Ta3NbW2C3 (P3m1), P3m1 order with 12% unlike pairs
functional: HSEsol
remark: doubtful: it includes the strain energy of another functional's geometry
E_rel (reference: P3m1 ordering, 0% unlike pairs): -9.448 meV atom⁻¹

W3S2Se2Te2 (P3m1), P3m1 order with 4% unlike pairs
functional: r2SCAN+D3(BJ)
E_rel (reference: P3m1 ordering, 0% unlike pairs): -3.418 meV atom⁻¹

WMo3S4Se2Te2 (P3m1), P3m1 order with 4% unlike pairs
functional: vdW-DF-cx
remark: doubtful: it includes the strain energy of another functional's geometry
E_rel (reference: P3m1 ordering, 0% unlike pairs): -0.146 meV atom⁻¹

V3WSi2C6 (P3m1), P3m1 order with 8% unlike pairs
functional: r2SCAN
remark: doubtful: it includes the strain energy of another functional's geometry
E_rel (reference: P3m1 ordering, 0% unlike pairs): -2.270 meV atom⁻¹

Rb2SnPbAsBi (P3m1), P3m1 order with 50% unlike pairs
functional: HSE06
E_rel (reference: P3m1 ordering, 0% unlike pairs): 2.518 meV atom⁻¹

WMo2S2Se2Te2 (P3m1), P3m1 order with 8% unlike pairs
functional: r2SCAN
remark: doubtful: it includes the strain energy of another functional's geometry
E_rel (reference: P3m1 ordering, 0% unlike pairs): -0.973 meV atom⁻¹

W3TaS2Se4Te2 (P3m1), P3m1 order with 4% unlike pairs
functional: MACE-MPA-0 (machine-learned potential)
remark: doubtful: it includes the strain energy of another functional's geometry
E_rel (reference: P3m1 ordering, 0% unlike pairs): -1.516 meV atom⁻¹